Calculations on Sr4RhSn2O10 (space group P2_1/c, No. 14) with r²SCAN yield a crystal density of 6.12 g/cm3, a signed distance to the hull of all other phases (positive above) of 26 meV/atom and a cohesive energy (E_coh) of 5.14 eV per atom.
With r²SCAN, we obtain for chalcopyrite Ga2AsP a bulk modulus B of 80 GPa.